Computed values

an O vacancy in amorphous In-Ga-Zn oxide (In:Ga:Zn = 1:2:1), mean over O sites bonded to 2 In + 1 Ga + 1 Zn by r²SCAN (remark: a learned potential made the glass; not checked against measurements) => energy offset from the mean O site, q = +2 -0.21 eV
vacant O site in low-density amorphous InGaZnO4 (mass density 4.75 g/cm³), mean over O sites bonded to 2 In + 1 Ga by r²SCAN (remark: a learned potential made the glass; not checked against measurements) => energy offset from the mean O site, q = +2 0.09 eV